With r²SCAN, we obtain for full-Heusler GaVRu2 a phonon cutoff energy of 40 meV.
With r²SCAN, we obtain for Heusler LiNi2Ge in Fm-3m a phonon cutoff energy of 58 meV.
Calculations on Al3RhSc3Si2 in No. 189 with r²SCAN yield a phonon cutoff energy of 51 meV.
With r²SCAN, we obtain for Nb4Ba3O12 in No. 229 a phonon cutoff energy of 96 meV.
With r²SCAN, we obtain for vasilite (Pd16S7) a phonon cutoff energy of 48 meV.
Calculations on C36 Zn2Nb with r²SCAN yield a phonon cutoff energy of 40 meV.
With r²SCAN, we obtain for 1T-titanium ditelluride a phonon cutoff energy of 34 meV.
Calculations on Al4Pt3IrSr2 in No. 115 with r²SCAN yield a phonon cutoff energy of 44 meV.
With r²SCAN, we obtain for CsCl-type ruthenium monosilicide a phonon cutoff energy of 60 meV.
Calculations on Au5Ba in No. 191 with r²SCAN yield a phonon cutoff energy of 21 meV.
Calculations on V5SiB2 in No. 140 with r²SCAN yield a phonon cutoff energy of 80 meV.
With r²SCAN, we obtain for Nb4GaC2 in R-3m a phonon cutoff energy of 79 meV.
With r²SCAN, we obtain for MoSi2-type PdTi2 in No. 139 a phonon cutoff energy of 40 meV.
With r²SCAN, we obtain for Ta in P-421m a phonon cutoff energy of 29 meV.
Calculations on TiNi2Cu in Pmmn with r²SCAN yield a phonon cutoff energy of 36 meV.
With PBEsol with spin–orbit coupling, we obtain for Sn2Ca6ON in No. 225 a phonon cutoff energy of 49 meV.
Calculations on C14 Mg2Lu with r²SCAN yield a phonon cutoff energy of 43 meV.
With PBEsol with spin–orbit coupling, we obtain for MoSi2-type Hf2Cu in I4/mmm a phonon cutoff energy of 21 meV.
Calculations on Sr2Ca2In2N in I41/amd with r²SCAN yield a phonon cutoff energy of 51 meV.
With PBEsol on HSE06 bands, we obtain for electron carriers in antifluorite lithium oxide a phonon cutoff energy of 91 meV.
With r²SCAN, we obtain for InNi2Sc2 in No. 127 a phonon cutoff energy of 31 meV.
With r²SCAN, we obtain for Zr2B in No. 166 a phonon cutoff energy of 92 meV.
With r²SCAN, we obtain for IrGe in No. 62 a phonon cutoff energy of 33 meV.
Calculations on AlCu in No. 62 with r²SCAN yield a phonon cutoff energy of 44 meV.
With r²SCAN, we obtain for HfTe4 in No. 124 a phonon cutoff energy of 21 meV.
With PBEsol on HSE06 bands with spin–orbit coupling, we obtain for p-type transport in B3 beryllium sulfide (remark: The power factor isn't converged with the carriers' mesh of wavevectors) a phonon cutoff energy of 83 meV.
With GGA-PBEsol, we obtain for Cu8BaAs4 in No. 87 a phonon cutoff energy of 32 meV.
With PBEsol with spin–orbit coupling, we obtain for InZn2Rh4Hf in No. 123 a phonon cutoff energy of 30 meV.
Calculations on Zn3PdBa4 in No. 25 with r²SCAN yield a phonon cutoff energy of 17 meV.
With PBEsol with spin–orbit coupling, we obtain for SnLu3C in No. 221 a phonon cutoff energy of 68 meV.
Calculations on CoSbTe in No. 31 with r²SCAN yield a phonon cutoff energy of 33 meV.
Calculations on In2AuMg4 in No. 139 with r²SCAN yield a phonon cutoff energy of 35 meV.